DFT results

With PBE, we obtain for Cs4ZrSnI12 (R-3m) (remark: doubtful) an orientationally averaged effective hole mass (harmonic average) of 1.014 m₀.